Simulation summary

We ran r²SCAN on FeNiP (I-4m2, tetragonal) and found that its states at the Fermi level is 0.45 per eV per atom.
When Pt₉Sn₂Ta (P4/mmm, tetragonal) is calculated with r²SCAN, the states at the Fermi level is 0.29 per eV per atom.
We ran r²SCAN on Ag₂Al₁₃ (P-1, triclinic) and found that its states at the Fermi level is 0.35 per eV per atom.
We ran r²SCAN on Rh₃Sc₂Y₃ (Cmcm, orthorhombic) and found that its states at the Fermi level is 0.65 per eV per atom.
We ran r2SCAN+rVV10 on Bi₂In₂PtSe₂ (C2/m, monoclinic) and found that its states at the Fermi level is 0.34 per eV per atom.
We ran r²SCAN on Co₅Ga₄Mg (P4/mmm, tetragonal) and found that its states at the Fermi level is 0.28 per eV per atom.
We ran r2SCAN+rVV10 on Na3InU3Se8 (R-3m) and found that its states at the Fermi level is 0.26 per eV per atom.
We ran r²SCAN on CoLa₈Pd₂Rh (P2/m, monoclinic) and found that its states at the Fermi level is 0.81 per eV per atom.
We ran r²SCAN on NiPt₂Sc₂Zn (Ibam, orthorhombic) and found that its states at the Fermi level is 0.37 per eV per atom.
When B₂CoFe₂ (Immm, orthorhombic) is calculated with r²SCAN, the states at the Fermi level is 0.68 per eV per atom.
When MgNi₈Y₃ (R3m, rhombohedral) is calculated with r²SCAN, the states at the Fermi level is 0.58 per eV per atom.
When BaNiO3-type barium zirconium selenide is calculated with r2SCAN+rVV10, the states at the Fermi level is 0.042 per eV per atom.
When LaP₂Pt₂Sr (P6₃/mmc, hexagonal) is calculated with r²SCAN, the states at the Fermi level is 0.21 per eV per atom.
We ran r²SCAN on Ag₂Si₄Sr₃ (C2/m, monoclinic) and found that its states at the Fermi level is 0.41 per eV per atom.
When Ge₂ZnZr₂ (C2/m, monoclinic) is calculated with r²SCAN, the states at the Fermi level is 0.23 per eV per atom.
We ran r²SCAN on CoMg₂Rh₉ (P4/mmm, tetragonal) and found that its states at the Fermi level is 0.91 per eV per atom.